Formula; Symmetry; Case; Theory; Result
tetragonal K2YScTe8; P422; -; DFT (LDA); atomic volume 31 Å³/atom
2H-NbSe2; -; Sb substituting for Se (Sb_Se), substituted fraction x = 1/36; r2SCAN+D3(BJ); substitution energy 2.0 eV